When a neutral Ti-site vacancy in Ti2CN [#141] (alloy with ordered site occupancies) is calculated with optB86b-vdW on r2SCAN geometries (remark: not checked against measurements), the defect formation energy with the Ti chemical potential set to bulk Ti is 5.80 eV.
When the band of the C-H stretch of CH2 bonded to two C (mixed with the antisymmetric C-H stretch of CH2 bonded to C and Si; one mode per cell) at the reacting site after the step Si-H* + Si(nPr)Cl3 → Si-Si(nPr)Cl2* + HCl on Si(100)-(2×1), with one H on each dimer atom (1.2 nm² cell) is calculated with r2SCAN+rVV10 (remark: the product may have lower forms), the mean bond distance of the stretching bonds is 1.096 angstrom, the bond-projected interatomic force constant in Cartesian coordinates is 29.0 eV/Å² and the weight of the assigned motion in the band is 48 %.
When oxygen vacancy (V_O) close to the interface between amorphous HfO2 and amorphous InGa3Zn2O8 (layer: amorphous HfO2, distance from interface 2: 0.9 Å, bonded atoms: 2 Hf + 1 Zn) is calculated with DFT-HSE06 (remark: one site in one model), the integrated spin density in charge state +2 is 0.00 μ_B and the d_min(Zn-Hf) across the vacancy, q = +2 is 3.43 angstrom.
When the gas-phase electron-impact dissociative ionization e + RuH(PF3)3 → RuH(PF3)2⁺ + PF3 + 2e is calculated with ωB97M-V//ωB97X-D3(BJ) (remark: not checked against measurements), the thermochemical reaction threshold ΔE(0 K) is 8.72 eV.
When the reaction Si-O + NH3 → Si-NH2 + H-O of one molecule with one Si-O bond in amorphous organosilicate dielectric (SiCOH) with a CH2 bridge fraction of 0.25 (model composition Si32C16O48H32) (representative scissile bond of 1.64 Å, attacked Si center bearing 2 O and 2 C, departing O 2-fold coordinated by Si with a bond angle of 131°) is calculated with r2SCAN+rVV10 (remark: this method missed its lab check on reaction energies; the glass is a bond-switching model; other bonds change too), the energy of reaction from the separated gas molecule and glass, negative when energetically favored is 1.42 eV.
When one Xe atom on free-standing monolayer h-BN with a ten-atom hole (two fused rings) whose 8 rim atoms each carry one H (TS geometry for translocation, relaxed defect not the same on both sides, one termed the upper side) is calculated with r2SCAN+rVV10 (remark: within the noise), the guest harmonic frequency ω (highest mode, sheet held rigid) is 93 cm^-1, the frozen-sheet ν̃_harm of the 2nd highest guest mode is 71 cm^-1 and the real wavenumber along the path with the sheet held still is 12 cm-1.
We ran PBE0-D3(BJ)//ωB97X-D3(BJ) on an intermediate in the gas-phase ligand-exchange reaction Ir(CH2CHCH2)(CO)3 + Si2H6 → IrH(CO)3 + CH2CHCH2SiH2SiH3 (S = 0, its only reacting bonds being the original Ir–C and the newly formed Ir–H) (remark: not checked against measurements) and found that its H_rel (298 K, separated reactants as zero) is -44.6 kJ/mol.
We ran DFT-r2SCAN on substitutional F on the O site in amorphous In-Zn-O (In:Zn = 1:1) (charge +1, as a fluoride ion, with F bonded to Zn at 2.16 Å, Zn at 2.17 Å, Zn at 2.29 Å, In at 2.36 Å) (remark: a learned potential made the glass) and found that its highest harmonic LVM wavenumber of the defect in a rigid host is 292 cm^-1 and its Bader charge on that F atom is -0.81 e.
When the reaction Si(nBu)(OH)3 → C4H11O3Si* + H* (by C-H scission; Si(nBu)(OH)3 = butyltrihydroxysilane) on Ru (0001), bare (lateral cell area: 1.01 nm²) is calculated with rev-vdW-DF2//r2SCAN+rVV10 (remark: not checked against measurements), the reaction energy with the products still adsorbed and the surface annealed, referenced to the separated reactants is -1.67 eV.
We ran ωB97M-V//ωB97X-D3(BJ) on the gas-phase dissociative ionization e⁻ + WOCl4(NHMe2) → WOCl4⁺ + HNMe2 + 2 e⁻ (remark: not checked against measurements) and found that its thermochemical reaction threshold ΔE(0 K) is 11.48 eV.
We ran ωB97M-V without VV10//ωB97X-D3(BJ) on gaseous GaH3(NCMe) (name: (acetonitrile)trihydridogallium) and found that its molecular dipole moment is 7.53 D.
When a native Si interstitial in beta-silicon carbide (3C polytype, charge +1, spin 1/2, about Cs symmetry, nucleus: Si with 3 C at 1.77 to 1.98 Å and 4 Si at 2.14 to 2.39 Å, part of the defect, 2.14 Å from the atom with the most spin) is calculated with DD-PBE0 on HSE06 geometries (remark: this charge is never the stable one; the state is in doubt; the isotropic part lacks core polarization), the ²⁹Si isotropic hyperfine coupling constant is -19.5 MHz and the anisotropic part b of the silicon-29 hyperfine interaction (where A∥ = a + 2b) is -3.88 MHz.
We ran r2SCAN+rVV10 on bis(ethylcyclopentadienyl)ruthenium adsorbed on a full inhibitor layer of butanoic acid (bound by nPrCOOH + NH2* → C4H7O2* + NH3; 4.3 per nm²) on amorphous Si3N4 with surface densities of 4.3 NH2 and 4.3 NH per nm² (lateral cell area: 1.16 nm²) (remark: one patch of a glass that a learned potential made; the slab has a lower form) and found that its shortest Ru–H distance between the molecule and an inhibitor (Ru in the molecule, H in the inhibitor) is 3.06 angstrom, its z(Ru, precursor) − z(top heavy atom, undisturbed layer) is 1.1 angstrom and its sum of the Bader net atomic charges over the adsorbed molecule is 0.02 e.
We ran optB88-vdW//r2SCAN+rVV10 on the reaction O-H* + MoCl5 → O-MoCl4* + HCl at a full inhibitor layer of butylphosphonic acid (bound by BuPO3H2 + OH* → PC4H10O3* + H2O; 1.4 per nm²) on W native oxide, modeled as a-WO3 with 4.1 OH/nm² (lateral cell area: 1.46 nm²) (remark: not checked against measurements; one patch of a glass that a learned potential made; the separated products may be too high) and found that its ΔEr for non-interacting reactants going to non-interacting products is 0.43 eV.
We ran ωB97X-D3(BJ) on gaseous FeCl(CO)4⁻ (singlet, anion of: tetracarbonylchloroiron) and found that its ZPVE is 0.953 eV.
When the sublimation 1/2 Ga2(C4H11N2)2(Me)4(s) → GaC6H17N2(g) (C4H11N2 has SMILES CC(C)(C)N[NH-]) (molecular crystal, space group Pca21, 4 formula units per primitive cell, an ordered model of a disordered crystal) is calculated with rev-vdW-DF2 (remark: this method missed its lab check on differences between like compounds; this functional's sublimation energies depend on the pseudopotentials), the ΔE_sub (static, no vibrations) is 141.1 kJ/mol and the approximate solid-to-gas enthalpy change at 298 K (static energy change − 2RT) is 136.2 kJ/mol.
When cyclo[CCCHCH(O)CHCH](ads) on Mo(110) is calculated with r2SCAN+rVV10//rev-vdW-DF2 (remark: the same calculation in rev-vdW-DF2 missed its lab check; some starts fell apart, so it may be short-lived), the ΔE_form with H2O, CH4 and H2 gases as the energy reference is 5.50 eV.
When the reaction Rh(acac)(CO)2* → Rh(CH3C(O)CHC(CH2)O)(CO)2* + H* on Rh(111) precovered with 5.1 H per nm² (1.57 nm² cell, acac: acetylacetonate) is calculated with harmonic transition-state theory on r2SCAN+rVV10//rev-vdW-DF2 (remark: the same calculation in rev-vdW-DF2 missed its lab check on clean surfaces' barriers; the slab's lower magnetic state isn't used; may be too fast, as any rise to the separated fragments isn't counted), the log10(k1/s⁻¹), forward step, T = 200 °C is 10.6, the log10(k1/s⁻¹), forward step, T = 300 °C is 10.9, the log10(k1/s⁻¹), forward step, T = 400 °C is 11.1 and the log10 of the reactive sticking coefficient at 300 °C, neglecting site blocking by the layer is 0.0.
When polar o-ZrO2 with 6.25% of the cations replaced by Ce (film orientation (001), biaxial strain -3%, one Zr30Ce2O64 SQS, switching path: uniform, via Pbcm, oxygen through the cation planes) is calculated with HSE06 on r2SCAN+rVV10 geometries (remark: not checked against measurements), the polarization reversal barrier is 118.2 meV per formula unit.
We ran r2SCAN+rVV10 + transition-state theory with a kT/h prefactor on a Si dangling bond backed by two Si and one Ge near the interface of the HfO2/SiO2 stack on Si0.75Ge0.25(001) strained to Si (0.4 Å into the Si0.75Ge0.25 from interface 1, the upper (001) face of Si0.75Ge0.25 against SiO2, total charge 0, reaction: Si• + H2O → Si-OH + H) (remark: one path at one site in one model; the released atom ends up bonded, not free; an end point may not be fully relaxed; the start differs between HSE06 and r2SCAN; not checked against measurements) and found that its log10 of the ZPE-corrected forward rate constant in s⁻¹ at 125 °C is 4.7 and its log10 of the ZPE-corrected forward rate constant in s⁻¹ at 400 °C is 8.3.
We ran r2SCAN+rVV10//rev-vdW-DF2 on the reaction Al(CH2CHCH2)(CH3)2* → Al(CH2CHCH2)(CH3)* + CH3* on Al/Co-terminated CoAl(110) (remark: the same calculation in rev-vdW-DF2 missed its lab check; a bond is so stretched that an adsorbate may be little more than its pieces; the path may not begin at the reactant's pose; the slab's lower magnetic state isn't used) and found that its barrier height from the adsorbed reactant to the transition state is 0.22 eV.
We ran DFT-r2SCAN on an SnS-type monolayer of SnSe (uniform polarization reversal at fixed lattice) (remark: not checked against measurements) and found that its ferroelectric switching barrier is 114.68 meV per 4-atom cell.
We ran HSE06 on r2SCAN+rVV10 geometries on Ti:ZrO2 in the antipolar Pbca phase, 9.38 cation% Ti (stress-free, Zr29Ti3O64 SQS supercell, one configuration) (remark: not checked against measurements) and found that its relative energy (polar Pca2_1 phase = 0) is 6.9 meV per formula unit.
We ran transition-state theory on r2SCAN+rVV10 on the reaction Ru(EtCp)(dmpd) → Ru(dmpd)* + EtCp* (Ru(EtCp)(dmpd) = (2,4-dimethylpentadienyl)(ethylcyclopentadienyl)ruthenium) at a full inhibitor layer of trimethoxy(propyl)silane (bound by Si(nPr)(OMe)3 → SiC5H13O2* + CH3O*; 1.7 per nm²) on TiN (100), bare (lateral cell area 1.78 nm², under 10 Pa of gas) (remark: not checked against measurements; a product has no bond to the surface, and might desorb; a spectator ligand has slipped on or left its metal; from a constrained structure, not a true saddle; with estimated vibrations) and found that its log10(k_−1/s⁻¹) for the reverse step at 250 °C is 0.3.